{"formula": "tetragonal ordered Hf0.5Zr0.5Si0.5Ge0.5O4", "sg": "I-4m2", "xc": "revPBE", "remark": "doubtful: it includes the strain energy of another functional's geometry", "mixing enthalpy with respect to I-4m2 HfZrSi2O8 and I-4m2 HfZrGe2O8 [meV per atom]": 7.695}